Simulation summary

PBEsol gives Co substituting for Ni in TaNiAgAl [F-43m] (1 in 8) a lattice constant a of 6.183 Å, a mean distance from the doped site to its 8 nearest neighbours of 2.654 Å and a change in volume per atom of -0.144 %.
PBEsol predicts that a neutral vacant Sb site in HfZrSbAs [P63mc] (32-atom cell, chemical potentials of the pure elements) has a formation energy of 3.7 eV.
HSE06 gives Sc3Hf5P8 [R-3m] a formation energy of -1.5 eV per atom.
r2SCAN gives the (001) surface of TiPd4Ni3Ge4 [P-42m] (12.8 Å film) (remark: doubtful) a surface energy of 0.9 J/m².
vdW-DF gives V substituting for Hg (site 2 of 4) in Hg8STe7 [Fmm2] (1 in 16) (remark: doubtful: it includes the strain energy of another functional's geometry) a substitution energy of 0.4 eV.
r2SCAN0 predicts that a neutral vacant K site in K3AuSe2 [R-3c] (cell size N_atoms = 24) has a net spin moment of the cell of 1 μB.
PBEsol gives a slab model of the (100) surface of FeIr2Pt (thickness ~8 Å, Ru replacing the outermost Fe atoms) a magnetic moment of 0.3 μB per atom.
MACE-MPA-0 (machine-learned potential) gives the (11-20) surface plane of Ru2Ni3Cu2 [R3m] (film thickness 5.2 Å) a surface energy of 2.1 J/m².